First-principles data

beta-Ga2O3 (space group C2/m), W on Ga's site, octahedral Ga site, charge +2, 1 unpaired electron, no free-carrier scattering, 1e20 defects/cm³, axes b < c < a | HSE06 (partly with r2SCAN force constants) + T-matrix and Boltzmann transport (remark: the same calculation in r2SCAN missed its lab check on dopants that give free carriers; the defect's scattering is probably a little low; leaves out scattering by the defect's spin or reorientation) | a-axis phonon thermal conductivity at 300 K: 10.0 W/m·K | phonon thermal conductivity in the b direction at 300 K: 15.5 W/m·K | lattice thermal conductivity κ_L along c* at 300 K: 13.2 W/m·K
monoclinic hafnium oxide, phosphorus interstitial, q = +3, defect density 1×10²⁰ cm⁻³, without phonon-carrier scattering, orientational average | PBEsol (partly with r2SCAN force constants) + T-matrix and Boltzmann transport (remark: the same calculation in r2SCAN missed its lab check on dopants that give free carriers; the defect's scattering is probably a little low; the host's anharmonic force constants fit less well than usual) | κ_lat at 300 K with defect-induced IFC changes alone (defect mass set to zero): 9.78 W/m·K